Simulation summary

intermetallic HfTaNb (space group P3m1, trigonal)
functional: PBEsol
lowest optical phonon at the zone centre (negative if imaginary): 90.75 cm⁻¹

AgReO4 (space group I41cd)
functional: MACE-MPA-0+D3(BJ) (machine-learned potential)
lowest optical phonon at the zone centre (negative if imaginary): 26.43 cm⁻¹